Calculated properties

Calculations on the recoil ejection of SO3 from the surface of monolayer of MoS2, then modified (added O: 5.7 per nm²) (kick along the outward normal to the group SO3 as a whole with ligands that it shared with its neighbours, which has 1 S-Mo, 1 S-O and 1 O-Mo bonds to the surface and whose S lies 1.18 Å below the highest atom, 1.40 nm² cell at 0 K) with DFT-r2SCAN yield a pre-recoil average Bader net charge of the molybdenum atoms bonded to it of 2.32 e and a pre-recoil average Bader net charge of the oxygen atoms bonded to it of -1.26 e.